Task: estimate the r²SCAN result for V<sub>2</sub>AlS<sub>4</sub> (I4<sub>1</sub>md).
Answer: largest atomic magnetic moment 1.97 Bohr magnetons, volume magnetization μ<sub>0M</sub> 0.00 T and min(E<sub>non</sub>-FM) − E<sub>FM</sub> -47 meV per magnetic atom

Task: estimate the r²SCAN+U result for BeMnO3 (R-3c).
Answer: largest atomic magnetic moment 2.55 Bohr magnetons, volume magnetization μ<sub>0M</sub> 0.00 T and min(E<sub>non</sub>-FM) − E<sub>FM</sub> -29 meV per magnetic atom

Task: estimate the r²SCAN result for Cr<sub>2</sub>Mn<sub>2</sub>MgO<sub>8</sub> (C2/m).
Answer: largest atomic magnetic moment 2.48 Bohr magnetons, volume magnetization μ<sub>0M</sub> 0.00 T and min(E<sub>non</sub>-FM) − E<sub>FM</sub> -17 meV per magnetic atom

Task: estimate the r²SCAN+U result for LiCoFe4O8 (R3m).
Answer: largest atomic magnetic moment 3.94 Bohr magnetons, volume magnetization μ<sub>0M</sub> 0.49 T and min(E<sub>non</sub>-FM) − E<sub>FM</sub> -261 meV per magnetic atom

Q: What does r²SCAN give for hexagonal VBaS<sub>3</sub>?
A: The largest atomic magnetic moment is 1.12 Bohr magnetons, the volume magnetization μ<sub>0M</sub> is 0.10 T, the Fermi-level spin polarization magnitude is 97 % and the min(E<sub>non</sub>-FM) − E<sub>FM</sub> is 9 meV per magnetic atom.

Task: estimate the r²SCAN result for OsTiMgLiO<sub>6</sub> (R3).
Answer: largest atomic magnetic moment 1.26 Bohr magnetons, volume magnetization μ<sub>0M</sub> 0.00 T and min(E<sub>non</sub>-FM) − E<sub>FM</sub> -66.6 meV per magnetic atom

Task: estimate the r²SCAN result for Ru<sub>3</sub>YSi<sub>2</sub> (P6/mmm) (remark: the magnetic order is undecided).
Answer: largest atomic magnetic moment 0.34 Bohr magnetons, volume magnetization μ<sub>0M</sub> 0.12 T, Fermi-level spin polarization magnitude 22 % and min(E<sub>non</sub>-FM) − E<sub>FM</sub> 3 meV per magnetic atom

Task: estimate the HSE06 result for Li2FeGaO4 (I-42m).
Answer: largest atomic magnetic moment 3.82 Bohr magnetons, volume magnetization μ<sub>0M</sub> 0.00 T and min(E<sub>non</sub>-FM) − E<sub>FM</sub> -7 meV per magnetic atom

Task: estimate the r²SCAN+U result for orthorhombic CsCrO2 (Pna21).
Answer: largest atomic magnetic moment 2.37 Bohr magnetons, volume magnetization μ<sub>0M</sub> 0.47 T and min(E<sub>non</sub>-FM) − E<sub>FM</sub> 19 meV per magnetic atom

Q: What does r²SCAN give for PuPdAs (P63/mmc)?
A: The largest atomic magnetic moment is 4.99 Bohr magnetons, the volume magnetization μ<sub>0M</sub> is 0.00 T, the Fermi-level spin polarization magnitude is 0.0 % and the min(E<sub>non</sub>-FM) − E<sub>FM</sub> is -14 meV per magnetic atom.

Q: What does r²SCAN give for NiMnC<sub>4</sub>N<sub>4</sub> (Immm)?
A: The largest atomic magnetic moment is 4.04 Bohr magnetons, the volume magnetization μ<sub>0M</sub> is 0.00 T and the min(E<sub>non</sub>-FM) − E<sub>FM</sub> is -28 meV per magnetic atom.

Task: estimate the r²SCAN result for Li2CoOSe (Pmc21).
Answer: largest atomic magnetic moment 2.27 Bohr magnetons, volume magnetization μ<sub>0M</sub> 0.00 T and min(E<sub>non</sub>-FM) − E<sub>FM</sub> -72.3 meV per magnetic atom

Task: estimate the PBE result for Ba3FeTe4Br (I4/mcm).
Answer: largest atomic magnetic moment 3.33 Bohr magnetons, volume magnetization μ<sub>0M</sub> 0.00 T and min(E<sub>non</sub>-FM) − E<sub>FM</sub> -55 meV per magnetic atom

Task: estimate the r²SCAN+U result for Sr2NiPoO6 (P21/c).
Answer: largest atomic magnetic moment 1.66 Bohr magnetons, volume magnetization μ<sub>0M</sub> 0.00 T and min(E<sub>non</sub>-FM) − E<sub>FM</sub> -37 meV per magnetic atom

Q: What does r²SCAN+U give for MoK<sub>2</sub>Br<sub>4</sub> (P4/mmm)?
A: The largest atomic magnetic moment is 2.88 Bohr magnetons, the volume magnetization μ<sub>0M</sub> is 0.00 T and the min(E<sub>non</sub>-FM) − E<sub>FM</sub> is -54 meV per magnetic atom.

Task: estimate the r²SCAN result for CoFe<sub>2</sub>B (I-4).
Answer: largest atomic magnetic moment 2.64 Bohr magnetons, volume magnetization μ<sub>0M</sub> 1.92 T, Fermi-level spin polarization magnitude 44 % and min(E<sub>non</sub>-FM) − E<sub>FM</sub> 98 meV per magnetic atom